Zr7N8 [Fmm2] was studied in LDA, where its D_calc equals 6.80 g/cm³, its energy relative to competing phases equals 50 meV/atom and its density of states at the Fermi energy equals 0.25 per eV per atom.